Simulation summary

BiO2 (Fm-3m)
functional: AM05
remark: doubtful: it includes the strain energy of another functional's geometry
energy relative to the rutile structure: 69.21 meV/atom